Computed values

We ran DFT-r2SCAN on the (211) surface of Fe11Rh5 (space group P4/mmm) and found that its surface energy per unit area is 2.54 J m⁻².
When CsDyZnSe3 (space group Cmcm) is calculated with DFT-r2SCAN, the theoretical density is 5.43 g/cm^3 and the decomposition energy ΔE_d (compound minus competing phases) is -32 meV atom⁻¹. In experiments on it, the density is 5.59 g/cm³ (orthorhombic, 153 K, X-ray density).
We ran DFT-PBEsol on a V(N)^{0} center in ScZr2N (space group P63/mmc) and found that its total magnetic moment difference (cell with one vacancy minus perfect cell) is 0.00 μB.
When Sr5InAl5 (space group P-6m2) is calculated with DFT-r2SCAN, the theoretical density is 3.55 g/cm^3, the decomposition energy ΔE_d (compound minus competing phases) is -9 meV atom⁻¹, the E_coh is 3.01 eV/atom and the total density of states (TDOS) at E_F is 0.58 per eV per atom.
We ran DFT-r2SCAN on Ag2MnGeTe4 (space group I-42m) and found that its net spin moment is 0.00 μB/atom.
When the (0001) Sm2Co5Ga2 surface (space group R-3m) is calculated with DFT-r2SCAN, the work function φ is 2.49 eV.
When the (001) BiScS3 surface (space group Pnma) (against: Si) is calculated with r2SCAN+rVV10, the VBM depth below vacuum (semi-local functional) is 6.12 eV and the EA (semi-local DFT) is 4.40 eV.
When the (110) Ag2ZnSiSeS3 surface (space group Cm) is calculated with r2SCAN+rVV10 (remark: from the mean of two faces 0.6 eV apart; about 0.7 eV more on a face of like energy), the EA (semi-local DFT) is 4.31 eV and the VBM depth below vacuum (semi-local functional) is 5.68 eV.